An O atom (bonded to 2 In and 2 Zn; 2.83 Å from the defect) at interstitial H (charge +1; as a hydroxyl; nearest metals Zn at 2.3 Å, Ga at 2.4 Å, In at 2.5 Å, In at 2.8 Å and Zn at 3.0 Å) in amorphous InGaZnO4 (cooled at 3 K/ps) was studied in HSE06 on r²SCAN geometries (remark: such values missed their lab check; a learned potential made the glass; includes a lasting rearrangement of the glass; the sign means little, as η is near 1), where its ¹⁷O NMR quadrupolar coupling parameter C_Q equals 2.80 MHz.